DFT results

Formula  Space group  Case  Functional  Ionization energy [eV]  measured
orthorhombic AlBN2  Pmc2_1  (010) facet, 20.1-Å-thick slab  vdW-DF  5.24  -
monoclinic HfMoO5  Cm  (010) facet, 9.6-Å-thick slab  r²SCAN  7.18  -
orthorhombic GeHfO4  Cmmm  (100) facet, 6.5-Å-thick slab  HSE06@PBE  9.35  -
monoclinic Bi4SSe3Te2  C2/m  isolated sheet, layer count 2  PBE+D4  5.06  -
hexagonal GeSi  P6_3mc  (10-10) facet, 13.6 Å thick hydrogen-passivated film  PBE  4.31  -
GaAl3O6  R-3  (11-20) surface, 4.8 Å film  PBE+D3(BJ)  6.91  -
Li2GaAlO4  C2/m  (010) surface, 7.2 Å film  PBE  5.83  -
sphalerite-type CdTe  -  (110) facet, 9.2-Å-thick slab  PBEsol  5.27  ionisation energy = 5.79 eV (single crystal, (110) face, 1x1 surface)